{"compound": "RbTlSiTe2S", "space_group": "C2/m", "method": "r2SCAN+rVV10", "volume [Å³/atom]": 33.9}